r2SCAN+rVV10 run on RbNaNp2Br8 (P-1, no. 2) finished: cell volume per atom = 36.3 A^3/atom